gaseous GaHEt, name: ethylhydridogallium; binary-encounter-Bethe (BEB) theory on G0W0 levels//ωB97X-D3(BJ) (remark: this method missed its lab check); peak total electron-impact ionization cross section: 10.2 Å²